crystal, symmetry, case, method, result
HfSc2MnRu2, "I4/mmm, No. 139", -, vdW-DF2, magnetic moment 0.3 Bohr magnetons per atom
RhSn2, "I4/mcm, No. 140", "silver substituting for rhodium, 1 of 8 replaced", hybrid DFT (HSE06), average DOS within approximately ±0.4 eV of the Fermi level 0.305 states/eV per atom
(100)-oriented LaGe surface, "Cmcm, No. 63", 11.3 Å thick, DFT (r2SCAN), surface energy σ 1.3 J m⁻²
Rh3Pt, I4/mmm, "neutral O interstitial, 32-atom cell", DFT (r2SCAN), average DOS within approximately ±0.4 eV of the Fermi level 1.372 states/eV per atom